Computed values

bare AlN(10-10) surface, C atom (in C4H10Ga; bonded to 3 H and C; one of 2 alike) of reacted GaEt3 (split into C4H10Ga (on Al and N) and C2H5 (on Al)), coverage 1.08 per nm²; HSE06 ΔSCF on r2SCAN+rVV10 geometries (remark: its lab check passed, but had no case like this; other products may be lower); BE(C 1s) relative to E_vac of the surface prior to adsorption (single-line experimental calibration) 290.38 eV
amorphous In-Zn-O with In:Zn = 5:1, O atom (bonded to 3 In and 1 Zn; 2.96 Å from the defect) at an O vacancy with one H 2.8 Å away (charge -1; as H on metal; the missing O was bonded to 3 In; the metals nearest to the vacant site are In at 1.5 Å, In at 1.9 Å, In at 2.3 Å, In at 2.8 Å and In at 3.4 Å); r2SCAN meta-GGA (remark: such values missed their lab check; a learned potential made the glass; metals trap two of the electrons, and in HSE06 such forms are almost never as stable as charge +1); ¹⁷O quadrupolar coupling constant C_Q -2.91 MHz; quadrupolar asymmetry parameter η_Q 0.84
GaN(10-10) with each topmost Ga capped by one OH and each topmost N by one H, etch step *NH + HI(g) → I (on 1 Ga) + *NH-H (HI splitting its H-I bond), 0.99 nm² cell; rev-vdW-DF2//r2SCAN+rVV10 (remark: not checked against measurements); reaction energy ΔE_r (product relative to isolated reactants) 0.93 eV
clean bixbyite-type In2O3(111), etch step *OH + *OH → *O + H2O(g) (H2O forming from OH and a neighbouring OH; once the site has reacted with 2 HBr), 1.78 nm² cell; RPBE//r2SCAN+rVV10 (remark: not checked against measurements; the initial surface may have a lower form; the product is barely a minimum); energy barrier for the back reaction from the adsorbed product complex 0.04 eV